First-principles data

| formula | case | functional | remark | E$_{th}$ (thermochemical, 0 K) [eV] |
|---|---|---|---|---|
| gas-phase ion-pair formation e⁻ + ScH(NEtMe)2 → Sc(NEtMe)2⁺ (rearranged) + H⁻ + e⁻ | - | ωB97M-V//ωB97X-D3(BJ) | not checked against measurements | 7.28 |
| gas-phase ion-pair formation e⁻ + Pt(OH)(dmap) → Pt(OH)⁻ + dmap⁺ (rearranged) + e⁻ | dmap: 1-dimethylamino-2-propoxo | ωB97M-V//ωB97X-D3(BJ) | not checked against measurements | 6.66 |
| gas-phase ion-pair formation e⁻ + SbMe2Ph → SbMe2⁺ + Ph⁻ + e⁻ | - | B2GP-PLYP-D3(BJ)//ωB97X-D3(BJ) | not checked against measurements | 9.44 |
| gas-phase ion-pair formation e⁻ + Zr(GeH3)(NMe2)3 → Zr(NMe2)3⁺ + GeH3⁻ + e⁻ | - | ωB97M-V//ωB97X-D3(BJ) | not checked against measurements | 6.46 |
| gas-phase ion-pair formation e⁻ + MgCp(iPr) → MgCp⁻ + iPr⁺ + e⁻ | - | ωB97M-V//ωB97X-D3(BJ) | not checked against measurements | 8.50 |
| gas-phase dissociative electron attachment e⁻ + MnCp(CO)(NH3) → MnCp(NH3)⁻ (as loosely held pieces) + CO | - | PBE0-D3(BJ)//ωB97X-D3(BJ) | not checked against measurements; a ground state's spin is unsure | 0.50 |
| the gas-phase ion-pair formation e⁻ + MnCp(CO)(NH3) → MnCp(CO)⁻ + NH3⁺ + e⁻ | - | B2GP-PLYP-D3(BJ)//ωB97X-D3(BJ) | not checked against measurements; a ground state's spin is unsure; spin-contaminated | 10.05 |
| gas-phase dissociative electron attachment e⁻ + CrCp(NH2) → Cr(NH2) + Cp⁻ | - | CCSD(T)//ωB97X-D3(BJ) | not checked against measurements | 2.00 |
| gas-phase dissociative ionization e⁻ + InF3(OMe2) → InF3 + Me2O⁺ + 2 e⁻ | - | CCSD(T)//ωB97X-D3(BJ) | not checked against measurements | 11.16 |
| gas-phase ion-pair formation e⁻ + Pt(CO)3(SMe2) → Pt(CO)3⁻ + Me2S⁺ + e⁻ | - | ωB97M-V//ωB97X-D3(BJ) | not checked against measurements | 7.90 |
| gas-phase ion-pair formation e⁻ + BMe2(dmp) → BMe(dmp)⁺ + CH3⁻ + e⁻ | dmp: 3-dimethylaminopropyl | B2GP-PLYP-D3(BJ)//ωB97X-D3(BJ) | not checked against measurements | 8.05 |
| gas-phase e⁻ + LaCl$_3$(C5H5N) → LaCl$_2$(C5H5N) + Cl⁺ + 2 e⁻ | py: pyridine | ωB97M-V//ωB97X-D3(BJ) | not checked against measurements | 18.04 |
| gas-phase ion-pair formation e⁻ + MnCp(CO)2(N2) → MnCp(CO)2⁻ + N2⁺ + e⁻ | - | ωB97M-V//ωB97X-D3(BJ) | not checked against measurements; the double hybrid and the other functionals disagree | 15.54 |
| the gas-phase ion-pair formation e⁻ + Fe(iPr-amd)2 → Fe(iPr-amd)⁺ + iPr-amd⁻ + e⁻ | iPr-amd: N,N'-diisopropylacetamidinato | B2GP-PLYP-D3(BJ)//ωB97X-D3(BJ) | not checked against measurements | 8.17 |
| gas-phase dissociative ionization e⁻ + Se(NH2)(NEt2) → Se(NEt2)⁺ + NH2 + 2 e⁻ | - | ωB97M-V//ωB97X-D3(BJ) | not checked against measurements | 9.71 |
| Cl-loss channel forming TiCl$_2$(NCO)⁻ in DEA to gaseous TiCl$_3$(NCO) | - | CCSD(T)//ωB97X-D3(BJ) | not checked against measurements; a large triples correction | 1.98 |
| the gas-phase dissociative ionization e⁻ + TeCl(OtBu) → TeCl + OtBu⁺ (rearranged) + 2 e⁻ | - | PBE0-D3(BJ)//ωB97X-D3(BJ) | not checked against measurements | 8.12 |
| gas-phase dissociative electron attachment e⁻ + Ru(vtms)(CO)3 → Ru(CO)3⁻ + SiMe3(vinyl) | vtms: vinyltrimethylsilane | PBE0-D3(BJ)//ωB97X-D3(BJ) | not checked against measurements | -0.07 |
| gas-phase dissociative ionization e⁻ + InBr3(NHMe2) → InBr3 + HNMe2⁺ + 2 e⁻ | - | CCSD(T)//ωB97X-D3(BJ) | not checked against measurements | 9.79 |
| the gas-phase dissociative electron attachment e⁻ + ZrPh(OMe)3 → Zr(OMe)3 + Ph⁻ | - | B2GP-PLYP-D3(BJ)//ωB97X-D3(BJ) | not checked against measurements | 2.57 |
| gas-phase dissociative ionization e⁻ + Ga(NH2)(NHtBu)2 → Ga(NHtBu)2 + NH2⁺ + 2 e⁻ | - | B2GP-PLYP-D3(BJ)//ωB97X-D3(BJ) | not checked against measurements | 14.84 |
| the gas-phase dissociative electron attachment e⁻ + Cr(CO)4(OH2) → Cr(CO)4⁻ + H2O | - | PBE0-D3(BJ)//ωB97X-D3(BJ) | not checked against measurements | -0.79 |
| gas-phase dissociative ionization e⁻ + ScH(NMe2)2 → Sc(NMe2)2⁺ + H + 2 e⁻ | - | r2SCAN-D4//ωB97X-D3(BJ) | not checked against measurements | 8.31 |
| gas-phase dissociative ionization e⁻ + LaCl2(NEt2) → LaCl2 + NEt2⁺ (rearranged) + 2 e⁻ | - | PBE0-D3(BJ)//ωB97X-D3(BJ) | not checked against measurements | 8.77 |
| gas-phase dissociative ionization e⁻ + Mg(EtCp)(NH2) → Mg(NH2) + EtCp⁺ + 2 e⁻ | - | B2GP-PLYP-D3(BJ)//ωB97X-D3(BJ) | not checked against measurements; a ground state's spin is unsure | 11.31 |
| gas-phase ion-pair formation e⁻ + MnMe(CO)3 → Mn(CO)3⁺ + CH3⁻ + e⁻ | - | CCSD(T)//ωB97X-D3(BJ) | not checked against measurements; some of this molecule's thresholds have a large triples correction; a ground state's spin is unsure | 9.03 |
| the gas-phase dissociative ionization e⁻ + CF3CHFCF3 → CF3CHFCF2 + F⁺ + 2 e⁻ | parent molecule: 1,1,1,2,3,3,3-heptafluoropropane | CCSD(T)//ωB97X-D3(BJ) | - | 22.64 |
| gas-phase dissociative ionization e⁻ + Ti(tBu)(OMe)3 → Ti(OMe)3 + tBu⁺ + 2 e⁻ | - | PBE0-D3(BJ)//ωB97X-D3(BJ) | not checked against measurements | 8.68 |
| gas-phase dissociative electron attachment e⁻ + PMe2(NEtMe) → PMe(NEtMe)⁻ + CH3 | - | PBE0-D3(BJ)//ωB97X-D3(BJ) | not checked against measurements | 2.47 |
| gas-phase dissociative ionization e⁻ + WCl5(NMe3) → WCl4(NMe3)⁺ + Cl + 2 e⁻ | - | B2GP-PLYP-D3(BJ)//ωB97X-D3(BJ) | not checked against measurements | 9.89 |
| the gas-phase dissociative electron attachment e⁻ + V(SiMe3)Cl3 → V(SiMe3)Cl2⁻ + Cl | - | B2GP-PLYP-D3(BJ)//ωB97X-D3(BJ) | not checked against measurements; spin-contaminated | 1.17 |
| gas-phase ion-pair formation e⁻ + Sn(OEt)4 → Sn(OEt)3⁻ + OEt⁺ (rearranged) + e⁻ | - | B2GP-PLYP-D3(BJ)//ωB97X-D3(BJ) | not checked against measurements | 6.37 |